Q: What does r2SCAN+D3(BJ)-ATM give for Nb5RuSiGe (No. 115) ((2,2) superlattice)?
A: The theoretical band gap E_g is 0.0 eV.

Task: estimate the SevenNet-l3i5 (machine-learned potential) result for TaMoRh2 (No. 123) ((1,1) superlattice).
Answer: bulk modulus K 276 GPa

Task: estimate the HSE06 result for CuAgAl2O4 (No. 166) ((1,1) superlattice).
Answer: theoretical band gap E_g 2.4 eV

Q: What does PBEsol give for Y3ZnN (No. 123)?
A: The theoretical band gap E_g is 0.0 eV.